Within B2GP-PLYP-D3(BJ)//ωB97X-D3(BJ), the gas-phase dissociative ionization e⁻ + InMe(NMe3) → InMe + NMe3⁺ + 2 e⁻ (remark: not checked against measurements) is found to have a thermochemical threshold E_th(0 K) of 8.22 eV.